Crystal; Space group; Functional; Result
Ca4Zn; #139; r2SCAN; "shear modulus G 14.1 GPa; elastic modulus 34.9 GPa; Poisson's ratio ν 0.24; ρ 2.13 g/cm3; bulk modulus under hydrostatic loading 22.0 GPa; elastic anisotropy index Aᵁ 0.43"
ZrFeCoGe2; #119; r2SCAN; "log-log slope of magnetic moment versus volume 0.80; bulk modulus under hydrostatic loading 148 GPa"
BaPtBi; #187; r²SCAN+rVV10; "CIELAB lightness L* 73; redness (a*) -3; color parameter b* 14; CIELAB chroma C* 15"
Y2Ga2Te; R-3m; r2SCAN; bulk resistivity times mean free path along the axis where the product is largest 52.1 ×10⁻¹⁶ Ω m²